First-principles data

α-cristobalite SiO2(101) surface with 4.9 single silanol groups per nm², band of the Mo-Cl stretch of Cl bonded to Mo (one mode per cell) at the reacting site after the step O-MoCl4* + BEt3 → O-MoEtCl3* + BEt2Cl (earlier: MoCl5 binds at O-H and loses Cl as HCl), computational cell 1.6 nm² in area / rev-vdW-DF2 (remark: the product may have lower forms) / average bond length for the stretching mode: 2.309 Å